First-principles data

rev-vdW-DF2 predicts that subsurface boron occupying an interstitial position in Ta(110) (1.6 B atoms/nm², most stable site 2.15 to 4.3 Å deep) has a Δr_max (host atoms) of 0.56 angstrom and an elastic energy of the host crystal of 1.35 eV.
rev-vdW-DF2 gives the band of the bend of SiH bonded to two Ge and Si (mixed with the bend of SiH bonded to three Ge; 5 modes per cell) on dimerized 2×1 (100) surface of Si₀.₅Ge₀.₅ with one hydrogen atom chemisorbed on each dimer atom (1.2 nm² cell) (remark: one random arrangement of the alloy) a harmonic freq. (intensity-weighted avg.) of 586 cm-1.
r²SCAN+rVV10//rev-vdW-DF2 predicts that the surface dissociation step Ti(NH₃)Br₃* + * → Ti(NH₂)Br₃* + H* on N/Ti-terminated TiN(100) (remark: the same calculation in rev-vdW-DF2 missed its lab check) has an intrinsic activation energy of the surface step, from the adsorbed reactant of 0.58 eV.
scalar-relativistic r²SCAN predicts that an isolated system of one neutral cobalt atom and one neutral indium atom (lowest electronic state found, spin-unrestricted) has a S² expectation value at an internuclear distance of 1.3 Å of 0.12, a S² expectation value at an internuclear distance of 1.4 Å of 0.41, a S² expectation value at an internuclear distance of 1.5 Å of 2.10, a S² expectation value at an internuclear distance of 1.6 Å of 2.12, a S² expectation value at an internuclear distance of 1.8 Å of 2.23 and a S² expectation value at an internuclear distance of 2 Å of 2.05.
harmonic transition-state theory on r²SCAN+rVV10//rev-vdW-DF2 gives the reaction Mo(CH3C(CH2)(CH3)N)((CH3)3CN)* → Mo((CH3)3CN)* + CH3C(CH2)(CH3)N* on Si-terminated tetragonal MoSi2(112) (remark: the same calculation in rev-vdW-DF2 missed its lab check on barriers; a much lower path may exist; no saddle, and the path may rise further) a log10 kf(200 °C) in s⁻¹ of 1.7, a log10 kf(300 °C) in s⁻¹ of 3.5 and a log10 kf(400 °C) in s⁻¹ of 4.9.
DD-r²SCAN + one-dimensional multiphonon theory with HSE06 coupling gives a Co substitutional on Hf in monoclinic hafnium(IV) oxide [P2₁/c, #14] (net spin 4 μB at charge -1 and 3 μB at charge -2) (remark: the host also self-traps holes; from an extrapolated curve; other routes probably dominate; depends on where the coupling is taken; such values missed their lab check badly, and real capture can be far faster) a direct multiphonon hole capture cross-section at room temperature, charge state -2 of 3.2e-20 cm².
r²SCAN+rVV10 gives a bare Cu(111) slab (1.48 nm² cell) a workfunction of 4.94 eV.
HSE06 (relaxed in HSE06) predicts that oxygen vacancy (V_O) in amorphous indium zinc oxide with In:Zn = 1:3 (remark: a learned potential made the glass; not checked against measurements) has a standard deviation over sites of the lowest single-hop vacancy migration barrier, charge +2 of 0.38 eV.
optB88-vdW//rev-vdW-DF2 predicts that the reaction Ir(CH3NC(CH2)NCH3)* → Ir* + CH3NC(CH2)NCH3* on Si-terminated IrSi(011) (axes b < a < c) (remark: the same calculation in rev-vdW-DF2 missed its lab check) has an intrinsic activation energy of the surface step, from the adsorbed reactant of 1.26 eV.
transition-state theory on rev-vdW-DF2//r²SCAN+rVV10 predicts that AlCl3 adsorbed on a full inhibitor layer of (dimethylamino)trimethylsilane (bound by SiMe3(NMe2) → SiC5H14N* + ½ H2; 2.0 per nm²) on bare W(110) slab (1.48 nm² cell, gas at 10 Pa) (remark: not checked against measurements; with estimated vibrations) has a common logarithm of the fraction of sites occupied by the intact molecule at equilibrium at 250 °C, disregarding reactions of -1.2.
ωB97M-V without VV10//ωB97X-D3(BJ) predicts that gaseous ZrCl(NMe2)2 (name: chlorobis(dimethylamido)zirconium) (remark: not checked against measurements) has a static electronic polarizability (αxx + αyy + αzz)/3 of 20.6 Å3.
harmonic transition-state theory on optB88-vdW//rev-vdW-DF2 predicts that the elementary step CH₃CNHC* + * → CH₃CNC* + H* on Rh(111) (remark: the same calculation in rev-vdW-DF2 missed its lab check on barriers) has a log10 kf(200 °C) in s⁻¹ of -0.6, a log10 kf(300 °C) in s⁻¹ of 1.8, a log10 kf(400 °C) in s⁻¹ of 3.4 and a base-10 logarithm of the per-site reverse rate constant in s⁻¹ at 300 °C and unit coverages of 0.9.